Q: What does PBE+U give for ScIn3O6 (R3) (remark: doubtful)?
A: The hole mass (harmonic mean over directions) is 1.969 m_e.

Task: estimate the GGA-PBEsol result for MoWGe2 (P21).
Answer: energy of formation -0.07 eV per atom

Experimentally, SnO2 (cassiterite, P42/mnm) has a density of 7 g/cm³ (synthetic).
Q: What does r²SCAN give for SnO2 (tin(IV) oxide) (C2221)?
A: The density is 3.663 g/cm³, the mean distance to the nearest neighbour is 1.928 Å, the lattice constant a is 5.714 Å, the lattice constant b is 9.830 Å and the mean distance from the Sn site to its 4 nearest neighbours is 1.935 Å.

Task: estimate the GGA-PBEsol result for MgSnAs2 (R3m) (-3% uniaxial strain along [0001]).
Answer: lattice constant a 4.315 Å, lattice constant c 20.14 Å, density 4.492 g/cm³, mean distance to the nearest neighbour 2.564 Å, shortest distance from Sn to its first shell of neighbours 2.535 Å and longest distance from Sn to its first shell of neighbours 2.718 Å

Q: What does GGA-PBEsol give for BaSrZr2O6 (P4/mmm) (+1.5% biaxial strain parallel to (001))?
A: The energy relative to the unstrained cell is 7.030 meV/atom and the mean in-plane stress, positive in tension is 5.184 GPa.

Q: What does r²SCAN+rVV10 give for CoNi3GeSi3 (Pm) (+3% biaxial strain parallel to (010))?
A: The density of states within about 0.2 eV of the Fermi level is 0.297 states/eV per atom.

Task: estimate the RPBE result for an atomically thin sheet of GaSe (gallium monoselenide) (with the lattice vectors of GaS).
Answer: electron affinity 3.40 eV

As measured, SiC (F-43m) has an electronic permittivity of 6.5 (3C) and a refractive index of 2.6 (zincblende). As measured, SiC (α (4H or 6H)) has a size of the birefringence of 0.043 (single crystal, at 589 nm).
Task: estimate the PW91 result for β-carborundum.
Answer: mean electronic relative permittivity 6.965, long-wavelength refractive index (mean over directions) 2.639 and birefringence (extraordinary less ordinary index) 0.000

Task: estimate the PET-OMAD-S+D3(BJ) (machine-learned potential) result for InSbSe3 (R3m) (with the lattice vectors of BiSbSe3) (remark: without LO-TO splitting).
Answer: top optical phonon 203 cm⁻¹

Q: What does GGA-PBEsol give for NaSn (P4/mmm)?
A: The density is 4.671 g/cm³, the mean distance to the nearest neighbour is 3.180 Å, the lattice constant a is 3.180 Å, the lattice constant c is 4.981 Å and the mean distance from the Sn site to its 12 nearest neighbours is 3.297 Å.

Q: What does r²SCAN give for Cr4S3Se3 (R3) (+1.6% [0001] uniaxial strain) (remark: doubtful)?
A: The mean electron mass is 0.35 electron masses.

Q: What does SevenNet-l3i5 (machine-learned potential) give for CdZnAl4O8 (F-43m)?
A: The volume is 10.3 Å³ per atom.